According to rev-vdW-DF2//r2SCAN+rVV10, the reaction F* + H* → HF(g) (recombinative desorption) at the two atoms of one dimer (Si-F and Ge-H) on otherwise clean Si(001)-2×1 (cell area 2.36 nm²) (remark: r2SCAN+rVV10 missed its lab check on barriers) has an activation energy Ea of 2.17 eV, a reverse activation barrier Ea,r with respect to the adsorbed products of 0.12 eV and an overall energy barrier including desorption (largest rise from any state to a subsequent one) of 2.30 eV.
According to r2SCAN, hydrogen interstitial defect in amorphous In-Ga-Zn oxide of metal composition In:Ga:Zn = 2:3:1 (charge state +1, H forms a hydroxyl on an O with one Ga (2.01 Å) and two In neighbours (2.18, 2.38 Å), nearest other O 2.21 Å from H) (remark: a learned potential made the glass; this method's wavenumbers just missed their lab check) has a harmonic wavenumber of the O–H stretching mode of 3619 cm⁻¹, an interatomic distance of the O–H bond of 0.972 angstrom and a Bader charge of the hydrogen atom of 0.60 e.